First-principles data

Q: What does harmonic transition-state theory on RPBE//rev-vdW-DF2 give for the reaction RuCl2(CO)3* → RuCl(CO)3* + Cl* on Al-terminated RuAl(100) precovered with 3.7 Cl per nm² (1.07 nm² cell) (remark: the barrier may be too high, as the path starts above the reactants' lowest state; the search may have missed a lower arrangement of the layer; may be too fast, as any rise to the separated fragments isn't counted)?
A: The log10 of the forward rate coefficient in s⁻¹ at 200 °C is 1.9, the log10 of the forward rate coefficient in s⁻¹ at 300 °C is 3.8, the log10 of the forward rate coefficient in s⁻¹ at 400 °C is 5.1 and the decadic logarithm of the reactive sticking coefficient at 300 °C in the absence of blocking by the layer is 0.0.

Task: estimate the harmonic transition-state theory on rev-vdW-DF2 result for dissociation of adsorbed HCOOH into adsorbed HCO and OH on Rh(111) with 1.9 cyclopentadienyl (Cp) per nm² already adsorbed (1.57 nm² cell) (remark: this method missed its lab check on clean surfaces' barriers; an adsorbed state may be short-lived).
Answer: log10 of the forward rate coefficient in s⁻¹ at 200 °C 8.9, log10 of the forward rate coefficient in s⁻¹ at 300 °C 9.4 and log10 of the forward rate coefficient in s⁻¹ at 400 °C 9.8

Q: What does harmonic transition-state theory on r2SCAN+rVV10//rev-vdW-DF2 give for H₂O(ads) → OH(ads) + H(ads) on Mo(321) at a Br precoverage of 7.2 nm⁻² (1.11 nm² cell) (remark: the same calculation in rev-vdW-DF2 missed its lab check on clean surfaces' barriers)?
A: The log10 of the forward rate coefficient in s⁻¹ at 200 °C is 8.3, the log10 of the forward rate coefficient in s⁻¹ at 300 °C is 9.1, the log10 of the forward rate coefficient in s⁻¹ at 400 °C is 9.6 and the lg(k_rev/s⁻¹) at 300 °C, site-normalised, unit coverages is -3.1.

Task: estimate the harmonic transition-state theory on optB88-vdW//rev-vdW-DF2 result for the reaction Al(CH3)3* → Al(CH3)2* + CH3* on Al-terminated Al3Ta(110) precovered with 8.6 CH3O per nm² (1.4 nm² cell) (remark: the same calculation in rev-vdW-DF2 missed its lab check on clean surfaces' barriers; an adsorbed state may be short-lived; the layer has a lower arrangement that the search missed; the saddle has no imaginary mode on a rigid slab; the surface itself rearranges; the layer rearranges into a higher form than its reference, and a lower one may exist; getting through the layer probably has a higher barrier).
Answer: log10 of the forward rate coefficient in s⁻¹ at 200 °C -13.0, log10 of the forward rate coefficient in s⁻¹ at 300 °C -9.3 and log10 of the forward rate coefficient in s⁻¹ at 400 °C -6.7